rock-salt chromium nitride [Fm-3m], substitutional Mg on the Cr site (Mg_Cr), 1 of 16 replaced; DFT (PBEsol) (remark: not the ground state); DOS within ~0.4 eV of E_F: 0.968 states/eV per atom; spin polarization around the Fermi energy: 49.37 %; maximum atom-resolved spin moment: 1.794 μ_B
CrNiN2 [I-42d], neutral N vacancy, 32-atom cell; r2SCAN meta-GGA (remark: doubtful); DOS within ~0.4 eV of E_F: 0.351 states/eV per atom; spin polarization around the Fermi energy: 69.24 %; net spin magnetisation per cell: 1.019 μ_B; maximum atom-resolved spin moment: 1.903 μ_B